Computed values

rev-vdW-DF2 gives a bilayer of α-In2Se3-type In2S3 (fourfold side up) on α-In2Se3-type In2S3 (fourfold side down) in AbBcA CaBbC stacking (sites lettered from the bottom, anions in capitals) (remark: not checked against measurements) an interlayer shear mode of rigid layers of 14.5 cm-1 and an interlayer breathing mode of rigid layers of 27.3 cm-1.
optB86b-vdW predicts that bilayer PtSe<sub>2</sub> with parallel AbC AbC stacking (sites lettered from the bottom, anions in capitals) (remark: not checked against measurements) has an interlayer shear mode of rigid layers of 25.6 cm-1 and an interlayer breathing mode of rigid layers of 25.7 cm-1.
rev-vdW-DF2 predicts that a bilayer of α-In2Se3 (fourfold side down) on α-In2Se3 (fourfold side up) in AcBbA CbBaC stacking (sites lettered from the bottom, anions in capitals) (remark: not checked against measurements) has an interlayer shear mode of rigid layers of 13.4 cm-1 and an interlayer breathing mode of rigid layers of 20.6 cm-1.
r2SCAN+rVV10 predicts that a bilayer of α-In2Se3-type Ga2Se3 (fourfold side down) in AbBcA CaAbC stacking (sites lettered from the bottom, anions in capitals) (remark: rough, as the fitted sliding curve is poor) has an interlayer shear mode of rigid layers of 11.6 cm-1.
rev-vdW-DF2 predicts that a bilayer of α-In2Se3-type Ga2S3 (fourfold side up) on α-In2Se3-type Ga2S3 (fourfold side down) in AbBcA BcAaB stacking (sites lettered from the bottom, anions in capitals) (remark: not checked against measurements) has an interlayer shear mode of rigid layers of 17.5 cm-1 and an interlayer breathing mode of rigid layers of 28.2 cm-1.